Compound & Symmetry & Case & Method & Remark & Result \\
\hline
cubic SrTiO$_{3}$ & #221 & F replacing O & r2SCAN & - & Bader charge of the F atom (defect charge +1) -0.84 e \\
Hf$_{0.5}$Zr$_{0.5}$O$_{2}$:Lu (Pca2₁, 18.8% cation-site substitution, 4.69% of O sites vacant for charge balance) & - & stress-free, one quasi-random Hf13Zr13Lu6O61 cell, single domain, axis 1 the long one and 3 along the polarization as counted from fluorite & LDA & not checked against measurements; the polar phase is strongly distorted & piezoelectric constant e33 -0.46 C/m²; piezoelectric constant e31 0.94 C/m²; piezoelectric constant e32 -0.55 C/m²; piezoelectric constant e15 0.31 C/m²; piezoelectric constant e24 0.95 C/m² \\
gaseous NbF2Cl3 & - & name: trichlorodifluoroniobium & binary-encounter-Bethe (BEB) theory on Hartree-Fock orbitals with an ωB97M-V threshold & not checked against measurements; Hartree-Fock's electronic state may differ from DFT's & total electron-impact ionization cross section at 200 eV 11.0 Å²; total electron-impact ionization cross section at 500 eV 6.73 Å²; total electron-impact ionization cross section at 1000 eV 4.15 Å² \\
gas-phase reaction LaCp2(NEtMe) → LaCp2 + NEtMe & - & - & CCSD(T)//PBE0-D3(BJ) & not checked against measurements; a large T1 diagnostic & bond dissociation enthalpy at 298 K 346.4 kJ/mol \\